Simulation summary

compound & space group & theory & 450 nm reflectance [%] & 550 nm reflectance [%] & 633 nm reflectance [%] & 650 nm reflectance [%] \\
\hline
YZn11Al & C2/m & r²SCAN & 73 & 70 & 67 & 67 \\
Ti3AlO & Cmcm & r²SCAN & 50 & 53 & 52 & 51 \\